Simulation summary

## diamond-cubic germanium (space group Fd-3m), Y at a substitutional site, expt. lattice, Q = -1
r²SCAN results
Bader effective charge of an individual Ge atom at a distance of 1.5 Å from the defect center: -0.13 e
Ge Bader charge (mean of 3 atoms, 2.5 Å from defect centre): -0.23 e
Ge Bader charge (mean of 3 atoms, 3.9 Å from defect centre): -0.32 e
Ge Bader charge (mean of 5 atoms, 4.0 Å from defect centre): 0.01 e
Ge Bader charge (mean of 2 atoms, 4.6 Å from defect centre): 0.00 e
Ge Bader charge (mean of 5 atoms, 4.7 Å from defect centre): -0.02 e